Calculated properties

According to HSE06+D3(BJ), a neutral S vacancy (site 1 of 4) in Hf3PtS4Se4 (Cm) (24-atom cell) has a calculated width of the largest electronic gap close to EF of 1.192 eV and a calculated gap between the highest occupied and lowest unoccupied levels of 1.192 eV.

At the PBE0 level, a neutral Ar interstitial in CdIn4Sb4Se (Cm) (30-atom cell) shows a calculated width of the largest electronic gap close to EF of 1.021 eV and a calculated gap between the highest occupied and lowest unoccupied levels of 1.021 eV.

According to PBEsol, Zn substituting for Tl (6-fold site) in Cs2Tl3Br5 (C2/m) (1 in 9) has a calculated width of the largest electronic gap close to EF of 2.410 eV and a calculated gap between the highest occupied and lowest unoccupied levels of 0.267 eV.

At the DD-r²SCANH level, Cl substituting for Br in KIBr2 (R-3m) (1 in 14) shows a calculated width of the largest electronic gap close to EF of 4.451 eV and a calculated gap between the highest occupied and lowest unoccupied levels of 4.451 eV.